[PBE0@PBE] tetragonal Pb2GaSbO6 [P4/mmm], +2% biaxial strain parallel to (100): theoretical minimum direct energy gap = 2.393 eV
[WC] cubic lanthanum oxide (LaO) [Fm-3m] (remark: without LO-TO splitting): ω_max(Γ) = 347 cm⁻¹
[SCAN] Ba2TiVS6 [P-3m1] (remark: doubtful): density of states within about 0.2 eV of the Fermi energy = 0.207 states/eV per atom
[PBE] tetragonal barium lead phosphide (Ba2PbP2) [P-4m2] (remark: doubtful: the cell is unstable against strain in DFT): elastic tensor component C11 = 56.22 GPa, elastic tensor component C12 = 26.54 GPa, elastic tensor component C13 = 27.31 GPa, elastic tensor component C33 = 45.08 GPa, elastic tensor component C44 = -48.14 GPa
[SCAN] GaAl3S6 [R3]: electron band mass = 0.72 mₑ
[SevenNet-l3i5 (machine-learned potential)] tetragonal tantalum bismuth vanadium oxide (TaBiV2O10) [P4] (remark: without LO-TO splitting): ω_max(Γ) = 927 cm⁻¹
[r2SCAN] hexagonal lithium lead silicide (LiPbSi) [P63/mmc] (remark: doubtful): density of states within about 0.2 eV of the Fermi energy = 0.356 states/eV per atom
[PBEsol] monoclinic hafnium chromium nitride (Hf3CrN4) [C2/m], lattice parameters set to Ti3CrN4 values: average nearest-neighbor distance = 2.038 Å, average distance from the Hf site to its 6 nearest neighbors = 2.103 Å
[SevenNet-0 (machine-learned potential)] MgZnO2 [Cm], +1.2% uniaxial strain along [010]: elastic strain energy = 0.635 meV atom⁻¹, uniaxial stress (tension positive) = 1.364 GPa
[r2SCAN] monoclinic Ti-Ta-Al compound TiTaAl2 [C2/m], +1.5% strain along [010], no Poisson relaxation: average nearest-neighbor distance = 2.829 Å, minimum first-shell distance around Ta = 2.827 Å, longest Ta bond length in the first coordination shell = 2.890 Å
[PBEsol] bcc In: density of states within about 0.2 eV of the Fermi energy = 0.452 states/eV per atom, average Fermi velocity = 15.26 10⁵ m/s, elastic tensor component C11 = 43.02 GPa, elastic tensor component C12 = 44.87 GPa, elastic tensor component C44 = 11.48 GPa
[r²SCAN+rVV10] monoclinic cobalt nickel silicide (Co3NiSi8) [C2/m], uniaxial [001] strain of -1.2%: theoretical band-gap energy = 0.0 eV
[PET-OMAD-S (machine-learned potential)] trigonal cadmium zinc selenide (CdZnSe2) [P3m1] (remark: without LO-TO splitting): ω_max(Γ) = 208 cm⁻¹
[r2SCAN] tetragonal chromium molybdenum oxide (CrMoO6) [P4/mmm], at p = 7.5 GPa: density of states within about 0.2 eV of the Fermi energy = 0.416 states/eV per atom
[rev-vdW-DF2] PdReS2Se2 [P3m1]: ΔEf = -0.2 eV atom⁻¹
[MACE-MPA-0 (machine-learned potential)] orthorhombic hafnium tin oxide (HfSnO4) [Cmmm]: mean atomic volume = 13 Å^3/atom